Computed values

Compound & System & Functional & Local moment on the solute [μB] & Change in the total moment from the defect [μB] \\
\hline
α-cobalt & Ir$_\text{Co}$ & GGA-PBEsol & 0.4 & -1.4 \\